Zn at the Σ17(410)[001] STGB in fcc Cu (Γ = 1/0.79 atoms/nm²) was studied in r2SCAN (remark: not checked against measurements), where its surface segregation energy from a substitutional site in bulk Cu, solute left at its as-cleaved site (negative if bound) equals -0.27 eV.

An O atom (bonded to 2 In and 2 Zn; 3.79 Å from the defect) at an O vacancy (charge +2; the missing O was bonded to 1 In and 2 Zn; nearest metals In at 2.2 Å, Zn at 2.4 Å, Zn at 2.5 Å, Ga at 2.7 Å and Ga at 2.8 Å) in amorphous InGaZnO4 was studied in HSE06 on r²SCAN geometries (remark: such values missed their lab check; a learned potential made the glass), where its ¹⁷O quadrupolar coupling constant C_Q equals 3.43 MHz.

Within PBE0-D3(BJ), the gas-phase reaction PBr → P + Br is found to have a BDE_298 of 282.7 kJ mol⁻¹ and an entropy of reaction, ΔS_rxn (T = 298 K, P = 1 bar) of 90 J/(mol K).

The reaction Si2H5* → SiH(SiH3)* + H* (decomposition of an adsorbed fragment; the group's H moves to a surface Si atom that is three or more bonds from its site, and its Si atom bonds to a surface Si atom that is bonded to its site) at the two atoms of one dimer (Si-Si2H5 and Si-H) on otherwise uncovered Si0.5Ge0.5(001)-2×1, commensurate with the silicon lattice at −2.0% strain (cell cross-section 2.36 nm² parallel to the surface) was studied in HSE06-D3(BJ)//r²SCAN+rVV10 (remark: r2SCAN+rVV10 missed its lab check on barriers; a lower path may exist; a spin crossing wasn't calculated; a structure isn't fully relaxed; one random arrangement of the alloy), where its forward reaction barrier, E_a,fwd equals 1.27 eV, its reverse activation energy equals 0.89 eV and its overall energy barrier (largest rise from any state to a later one) equals 1.27 eV.

Within DD-PBE0 on HSE06 geometries, Li_Ga in GaN (charge +1, spin 3/2, about Cs symmetry, nucleus: Ga with 4 N at 1.93 to 1.95 Å, 1.95 Å from the atom with the most spin) (remark: a lower, rearranged state exists; the ground state is unsure) is found to have a ⁶⁹Ga nuclear quadrupole coupling eQV_zz/h of 13.6 MHz and a net spin within the atom's Voronoi cell of -0.006 electrons.

Within transition-state theory on rev-vdW-DF2//r²SCAN+rVV10, PCl3 adsorbed on a-SiO2 with a surface OH coverage of 4.1 per nm² (surface cell area 1.45 nm², p = 10 Pa) (remark: not checked against measurements; one patch of a glass that a learned potential made; the slab has a lower form) is found to have a log10 θ_mol,eq (fractional, non-reactive) at 250 °C of -7.1.

A free-standing 0.65 nm diameter [2-1-10] nanowire of VSi2 (space group P6222) (12 atoms per repeat, as V4Si8, 300 K, current along the wire) was studied in PBEsol on rescaled r²SCAN geometries (remark: not checked against measurements; partly reconstructed from the ideal cut; functionals differ widely on its moments), where its ballistic conductance equals 2.32 G₀, its ballistic conductance per unit cross-sectional area equals 0.546 ×10¹⁵ S/m², its ballistic G/A as a fraction of the bulk value equals 1.27, its relative conductivity σ/σ_bulk (constant-τ approximation, same τ for both) equals 1.67 and its majority-spin fraction of the ballistic conductance equals 40 %.

Ca_i in Si (charge +1, spin 1/2, about C3v symmetry, nucleus: Si with 4 Si at 2.35 to 2.36 Å, 4.56 Å from the atom with the most spin, mean of 3 alike) was studied in HSE06 (remark: probably depends on the cell's size; the isotropic part lacks core polarization), where its ²⁹Si isotropic hf coupling (A_xx + A_yy + A_zz)/3 equals -33.4 MHz and its ²⁹Si anisotropic hyperfine parameter b (with A∥ = a + 2b) equals 0.16 MHz.

Within ωB97M-V//ωB97X-D3(BJ), the Pt(CO) + Cl channel of gas-phase PtCl(CO) dissociation (remark: not checked against measurements) is found to have a BDE(0 K) of 3.31 eV.

Within RPBE, a two-monolayer pseudomorphic Ir film on Ru(0001) (remark: the added element's arrangement is assumed) is found to have a vacuum work function of 5.44 eV.

Within r²SCAN + SOC, In4Ni2Lu5 (space group #55) (geometry optimized at the r²SCAN level, axis convention c < a < b) is found to have a ballistic conductance per unit area across the (001) plane of 0.455 ×10¹⁵ S/m², a ballistic conductance per unit area across the (100) plane of 0.277 ×10¹⁵ S/m², a ballistic conductance per unit area across the (010) plane of 0.187 ×10¹⁵ S/m², a ballistic conductance per unit area across the (110) plane of 0.270 ×10¹⁵ S/m², a ballistic conductance per unit area across the (101) plane of 0.463 ×10¹⁵ S/m² and a ballistic conductance per unit area across the (011) plane of 0.455 ×10¹⁵ S/m².

the gas-phase dissociative electron attachment e⁻ + SiH2(SMe2) → SiH2⁻ + Me2S was studied in ωB97M-V//ωB97X-D3(BJ) (remark: not checked against measurements), where its thermodynamic energy threshold E_thr at 0 K equals 0.11 eV.

the aluminum adatom on the aluminum-terminated (110) face of D0_22-type Al3Nb (ideal bulk truncation, energetically most favorable termination) was studied in PBEsol (remark: not checked against measurements), where its 300 °C effective formation energy referred to the bulk crystal at stoichiometry equals 0.60 eV.

gaseous BHI2⁺ (doublet, rearranged, cation of: diiodoborane) was studied in ωB97X-D3(BJ), where its ω_harm (mode 1 of 6, numbered by increasing wavenumber) equals 134 cm⁻¹, its ω_harm (mode 2 of 6, numbered by increasing wavenumber) equals 578 cm⁻¹, its ω_harm (mode 3 of 6, numbered by increasing wavenumber) equals 617 cm⁻¹, its ω_harm (mode 4 of 6, numbered by increasing wavenumber) equals 675 cm⁻¹, its ω_harm (mode 5 of 6, numbered by increasing wavenumber) equals 863 cm⁻¹ and its ω_harm (mode 6 of 6, numbered by increasing wavenumber) equals 2804 cm⁻¹.

SiHOCH(CH3)2(a) → CH3CH(CH3)O(a) + SiH(a) on the Si-terminated (111) surface of TiSi2 with the C54 structure was studied in r²SCAN+rVV10//rev-vdW-DF2 (remark: not checked against measurements), where its reaction energy for separately adsorbed reactants and products equals 0.21 eV.

Within HSE06, ferroelectric ZrO2 (space group Pca2_1) doped with lanthanum at 12.5% of the cation sites in clusters of neighboring atoms and compensated by vacancies at 3.12% of the oxygen sites (no external stress, supercell composition Zr28La4O62) (remark: not checked against measurements; the polar phase is strongly distorted; the cell is held, and may deform if free) is found to have a mean high-frequency relative permittivity of 4.57.